{"compound": "hexagonal ZrZn2", "space_group": "P-62m", "method": "PBEsol", "remark": "doubtful", "room-temperature resistivity [micro-ohm cm]": 80.3}
{"compound": "orthorhombic W3Nb", "space_group": "Pmm2", "method": "PBEsol", "room-temperature resistivity [micro-ohm cm]": 40.9}